B2Ru5Ta3 (P4/mbm), -3.6% uniaxial deformation along [110], cell otherwise fixed | GGA-PBE | DOS near EF (about ±0.4 eV): 0.268 states/eV per atom | strain energy per atom: 29.06 meV/atom | uniaxial stress (tension positive): -19.84 GPa